First-principles data

Compound  Space group  Functional  Remark  Result
Fm-3m LaBi(100) on Fm-3m MgO(100)  -  r2SCAN+rVV10  this method failed a lab check: work of separation  work of separation 0.465 J/m²
orthorhombic TiSi(110)/cubic C(110) interface, fit 3  -  r2SCAN+rVV10  -  shortest interatomic distance across the interface 1.96 Å
trigonal TiSe<sub>2</sub>(0001)/cubic CaTe(100) interface  -  r2SCAN+rVV10  -  shortest interatomic distance across the interface 3.33 Å; interface dipole 0.838 eV
cubic CsF(100)/cubic BaF<sub>2</sub>(110) heterointerface  -  r2SCAN+rVV10 with HSE06 band edges  -  valence band offset (CsF relative to BaF<sub>2</sub>) 1.10 eV; conduction band offset (CsF relative to BaF<sub>2</sub>) -0.391 eV
cubic ScS(100)/cubic Mg<sub>2</sub>Sn(110) interface  -  r2SCAN+rVV10  this method failed a lab check: work of separation  work of separation 0.653 J/m²
InGa3O6  P-1  HSE06 with spin-orbit coupling where it matters, over all directions  -  m<sub>e</sub>* 0.27 m₀
PdCoO<sub>2</sub>/GaAs(100)  -  r2SCAN with HSE06 band edges  this method failed a lab check: a barrier's change between two contacts on one III–V crystal; this method failed a lab check: a barrier's change between two nitrides or other such compounds on Si or Ge  n-type barrier height 0.398 eV; p-type barrier height 0.827 eV
Fm-3m NaCl(100) on Ia-3 Sc2O3(110)  -  r2SCAN+rVV10 with HSE06 band edges  -  valence band offset (NaCl relative to Sc<sub>2</sub>O<sub>3</sub>) -0.761 eV; conduction band offset (NaCl relative to Sc<sub>2</sub>O<sub>3</sub>) 0.239 eV